Calculated properties

HSE06-D3(BJ)//r²SCAN+rVV10 run on α-cristobalite SiO2(101) with 4.9 single silanols per nm², etch step (*O)2SiF2 + H2S(g) → (*O)SiF2(SH) + *OH (H2S breaking the Si-O back bond; once the site has reacted with 1 HF), 1.63 nm² cell (remark: r2SCAN+rVV10 missed its lab check on barriers; a higher saddle may lie on the way) finished: activation barrier (from the adsorbed state) = 1.80 eV, transition-state energy (relative to the separated reactants) = 1.30 eV, reverse barrier = 0.89 eV